First-principles data

| formula | system | theory | remark | hop length d over the migration barrier [Å] | largest shift in position of a glass atom from before to after the hop [Å] | barrier height of that single hop above the higher of its two minima, at coarser numerical settings [eV] | activation energy for that single hop out of the deeper well (coarser computational settings) [eV] |
|---|---|---|---|---|---|---|---|
| amorphous phase of HfAl2O5 | one N2 molecule, at one cell's bottleneck, in a ring of 4 Al, 2 Hf and 6 O atoms, centred 1.58 Å from the nearest atom of the undisturbed glass, closest contact N to O 2.06 Å | r2SCAN+rVV10 | a learned potential made the glass; bonds of the glass change; for the intact gas, which may also react with the glass; the gas is partly an ion, which semilocal DFT favours; one of the path's saddles is unconfirmed, so the barrier may be too low; a lower path may be missing | 2.4 | 1.9 | 0.94 | 1.25 |